Simulation summary

HfTa2Fe3Sb3 in Imm2, no. 44 (double counting: fixed, bands: r2scan, kelvin: 600, wavelength: 5000) was studied in r2SCAN+DMFT at 600 K with no U on the anions and a fixed double counting, paramagnetic, from the conductivity under 0.5 eV, where its DMFT plasma energy from the partial conductivity sum rule with a cutoff of 0.5 eV equals 2.41 eV.
Within r2SCAN+DMFT at 600 K with a fixed double counting, paramagnetic, from the conductivity under 0.5 eV, Ta4Co4AlGe3 in P-43m, no. 215 (double counting: fixed, bands: r2scan, kelvin: 600, wavelength: 5000) is found to have a DMFT plasma energy from the partial conductivity sum rule with a cutoff of 0.5 eV of 2.56 eV.
Within r2SCAN+DMFT at 600 K with no U on the anions, paramagnetic, from the conductivity under 0.5 eV, CuMn2Te3 in Imm2 (double counting: following, bands: r2scan, kelvin: 600, wavelength: 5000) is found to have a DMFT plasma energy from the partial conductivity sum rule with a cutoff of 0.5 eV of 2.59 eV.
Within r2SCAN+DMFT at 600 K with no U on the anions, paramagnetic, from the conductivity under 0.5 eV, RaNbO3 in Pm-3m (double counting: following, kelvin: 600, wavelength: 633) is found to have a DMFT plasma energy from the partial conductivity sum rule with a cutoff of 0.5 eV of 4.06 eV.
Within r2SCAN+DMFT at 600 K with a fixed double counting, paramagnetic, from the conductivity under 0.5 eV, ErCo2B2 in I4/mmm (double counting: fixed, bands: r2scan, kelvin: 600, wavelength: 5000) is found to have a DMFT plasma energy from the partial conductivity sum rule with a cutoff of 0.5 eV of 4.40 eV.
Fe3Ga2Te3 in P-3m1, no. 164 (double counting: fixed, bands: r2scan, kelvin: 600, wavelength: 5000) was studied in r2SCAN+DMFT at 600 K with no U on the anions and a fixed double counting, paramagnetic, from the conductivity under 0.5 eV, where its DMFT plasma energy from the partial conductivity sum rule with a cutoff of 0.5 eV equals 2.25 eV.
SrLa3Mn4Sn4 in P4mm, no. 99 (double counting: fixed, bands: r2scan, kelvin: 600, wavelength: 5000) was studied in r2SCAN+DMFT at 600 K with a fixed double counting, paramagnetic, from the conductivity under 0.5 eV, where its DMFT plasma energy from the partial conductivity sum rule with a cutoff of 0.5 eV equals 2.47 eV.
Within r2SCAN+DMFT at 600 K with no U on the anions, paramagnetic, from the conductivity under 0.5 eV, VO2(B) in C2/m (double counting: following, bands: r2scan, kelvin: 600, wavelength: 633) is found to have a DMFT plasma energy from the partial conductivity sum rule with a cutoff of 0.5 eV of 1.80 eV.
Zn6Mn5Ge3N14 in R3 (double counting: fixed, bands: r2scan, kelvin: 600, wavelength: 5000) was studied in r2SCAN+DMFT at 600 K with no U on the anions and a fixed double counting, paramagnetic, from the conductivity under 0.5 eV, where its DMFT plasma energy from the partial conductivity sum rule with a cutoff of 0.5 eV equals 2.45 eV.
Nb5V4O12 in Pm, no. 6 was studied in r2SCAN+DMFT at 600 K with no U on the anions, paramagnetic, from the conductivity under 0.5 eV, where its DMFT plasma energy from the partial conductivity sum rule with a cutoff of 0.5 eV equals 1.26 eV.
Within r2SCAN+DMFT at 600 K with no U on the anions, paramagnetic, from the conductivity under 0.5 eV, cubic SrVO3 in Pm-3m, no. 221 is found to have a DMFT plasma energy from the partial conductivity sum rule with a cutoff of 0.5 eV of 3.56 eV.
Fe3Te in P4/nmm, no. 129 (double counting: fixed, bands: r2scan, kelvin: 600, wavelength: 5000) was studied in r2SCAN+DMFT at 600 K with no U on the anions and a fixed double counting, paramagnetic, from the conductivity under 0.5 eV, where its DMFT plasma energy from the partial conductivity sum rule with a cutoff of 0.5 eV equals 3.32 eV.
Ba2Ni3N2 in Cmce (double counting: following, bands: r2scan, kelvin: 600, wavelength: 5000) was studied in r2SCAN+DMFT at 600 K with no U on the anions, paramagnetic, from the conductivity under 0.5 eV, where its DMFT plasma energy from the partial conductivity sum rule with a cutoff of 0.5 eV equals 2.51 eV.
FeCoP2 in P21/c, no. 14 was studied in r2SCAN+DMFT at 600 K with no U on the anions and a fixed double counting, paramagnetic, from the conductivity under 0.5 eV, where its DMFT plasma energy from the partial conductivity sum rule with a cutoff of 0.5 eV equals 1.98 eV.
TiVO4 in Cmmm (double counting: following, bands: r2scan, kelvin: 600, wavelength: 5000) was studied in r2SCAN+DMFT at 600 K with no U on the anions, paramagnetic, from the conductivity under 0.5 eV, where its DMFT plasma energy from the partial conductivity sum rule with a cutoff of 0.5 eV equals 2.24 eV.
Within r2SCAN+DMFT at 600 K with a fixed double counting, paramagnetic, from the conductivity under 0.5 eV, Dy2FeB6 in Pmma, no. 51 (double counting: fixed, bands: r2scan, kelvin: 600, wavelength: 5000) is found to have a DMFT plasma energy from the partial conductivity sum rule with a cutoff of 0.5 eV of 2.15 eV.